Simulation summary

| compound | case | theory | remark | result |
|---|---|---|---|---|
| AlN(0001) with 3/4 ML of F (1 ML = one per top-layer Al atom) | surface Al atom (bonded to 3 N, and to C of the adsorbate; 1.6 Å below the adsorbate-free surface's top heavy atom) beside reacted InMe3 (split into C2H6In (on Al and F) and CH3 (on Al)), coverage 1.00 per nm² | r2SCAN on r2SCAN+rVV10 geometries | the slab has an unscreened polarization field; other products may be lower | Bader effective charge of aluminum in the ground state 2.35 e; Al Bader charge (core-hole state, incl. hole charge) 2.54 e |
| bare Al(111) | surface Al atom (bonded to 8 Al, and to N of the adsorbate; level with the adsorbate-free surface's top heavy atom; one of 2 alike) beside the adsorbed product of the step N2H4 → NHNH2* + H* (N2H4 dissociates at a bond to H), coverage 0.91 per nm² | r2SCAN on r2SCAN+rVV10 geometries | the product may have lower forms | Bader effective charge of aluminum in the ground state 0.42 e; Al Bader charge (core-hole state, incl. hole charge) -0.89 e; peak-to-peak variation of the initial-state aluminum 2p3/2 shift among like atoms 0.05 eV |